Calculated properties

Calculations on trigonal TiSnPtSe<sub>6</sub> (space group P312) with rVV10 yield an average volume per atom of 25 Å3/atom. Calculations on the neutral V<sub>Ru</sub> defect (next to 12 Mn, 3 Nb and 1 Ru) in trigonal NbMn<sub>8</sub>Ru<sub>3</sub> (space group P3m1) (36-atom cell) with r²SCAN yield a mean outward relaxation of the nearest neighbours around the defect of -0.007 angstrom and a maximum displacement of a host atom from its unrelaxed position of 0.067 angstrom. With r²SCAN+SOC, we obtain for the Ga<sub>Ir</sub> defect in cubic Mo<sub>3</sub>Ir (space group Pm-3n) (1 in 8) (remark: doubtful: it includes the strain energy of another functional's geometry) a substitution energy E<sub>sub</sub> of -0.3 eV. With MS0, we obtain for the neutral V<sub>Hf</sub> defect in tetragonal HfIr<sub>4</sub>Al<sub>3</sub> (space group P4/mmm) (32-atom cell, from the pure elements) (remark: doubtful: it includes the strain energy of another functional's geometry) an energy of formation of 4.2 eV. Calculations on Br substituting for C in V2GaC (space group P63/mmc) (1 in 8) with GGA-PBEsol yield a substitution energy E<sub>sub</sub> of 5.4 eV. Calculations on the (110) surface of Mo4Cr5 (space group I4/mmm) (18.9 Å film) with r²SCAN yield a work function Φ of 4.7 eV. With HSE, we obtain for triclinic Al<sub>6</sub>B<sub>2</sub>N<sub>2</sub>AsP<sub>5</sub> (space group P1) a calculated VBM–CBM gap of 0.9 eV. With rMS-RPBEl, we obtain for monoclinic In<sub>2</sub>Te(110) surface (space group C2/m) (12.4 Å film) a calculated VBM–CBM gap of 0.0 eV. Calculations on monoclinic NbW<sub>2</sub>MoS<sub>8</sub> (space group Pm) with HSE06+D3(BJ) yield a mean density of states in a window of roughly ±0.4 eV centred on E<sub>F</sub> of 0.200 states/eV per atom. Calculations on triclinic copper(II) tantalate(100) surface (space group P-1) (7.3 Å film) with HSE (remark: not the ground state) yield an EA of 4.1 eV. With vdW-DF2, we obtain for tetragonal MgZr<sub>12</sub>Al<sub>3</sub> (space group P4/mmm) a mean density of states in a window of roughly ±0.4 eV centred on E<sub>F</sub> of 0.937 states/eV per atom. Calculations on monoclinic CSi<sub>7</sub>(100) surface (space group C2/m) (7.5 Å film) with GGA-PBEsol yield a surface energy per unit area of 0.1 J/m². With HSE12+SOC, we obtain for a (100) surface slab of silver aluminate (about 11 Å thick, with Au for the outermost Ag) an EA of 3.7 eV. With SevenNet-0 (machine-learned potential), we obtain for the neutral Mg<sub>Sc</sub> defect in tetragonal MgScPd<sub>6</sub> (space group P4/mmm) (32-atom cell, from the pure elements) an energy of formation of 1.6 eV. With r²SCAN, we obtain for the neutral V<sub>P</sub> defect (site 4 of 4) in monoclinic In<sub>7</sub>GaP<sub>6</sub>Sb<sub>2</sub> (space group Cm) (32-atom cell, from the pure elements) an energy of formation of 2.7 eV. Calculations on a (001) surface slab of CoNi (about 8 Å thick ({10-11} on the underlying hexagonal axes), with Fe for the outermost Co) with vdW-DF yield a net spin moment of 1.4 Bohr magnetons per atom.